{"compound": "O vacancy near the amorphous SiO₂/amorphous InGaZnO₄ interface (model 2)", "system": "layer: amorphous SiO₂, distance from interface 2: 0.5 Å, bonded atoms: 1 Si + 2 Zn", "method": "r2SCAN", "remark": "one site in one model; shallow levels aren't counted; includes a wider rearrangement of the stack", "stable charge across the gap of amorphous InGaZnO4 [e]": 2}
{"compound": "O vacancy with 2 added F atoms near the amorphous Al₂O₃/amorphous InGaZnO₄ interface", "system": "5.1 angstroms inside the Al₂O₃ (amorphous) from interface 2", "method": "r2SCAN", "remark": "one site in one model; shallow levels aren't counted", "stable charge across the gap of amorphous InGaZnO4 [e]": 0.00}
{"compound": "an O vacancy near the interface of amorphous HfO2 on amorphous InGaZnO4", "system": "1.8 Å into the amorphous HfO2 from interface 1, at a site bonded to 3 Hf", "method": "HISS", "remark": "one site in one model; shallow levels aren't counted; a lower structure may be missing", "stable charge across the gap of amorphous InGaZnO4 [e]": 2}